DFT results

r2SCAN meta-GGA predicts that Mo7Si (space group Pm-3) has a calculated band-gap energy of 0.0 eV.
HSE06 hybrid DFT predicts that Al11O15N (space group P1) has a calculated band-gap energy of 6.0 eV.
an optimally tuned hybrid with spin-orbit coupling predicts that zinc-blende gallium(III) arsenide has a calculated band-gap energy of 1.2 eV. Measurements on it find a band gap of 1.43 eV (zincblende).
TASK gives Al20Li4O31 (space group R3) a calculated band-gap energy of 5.5 eV.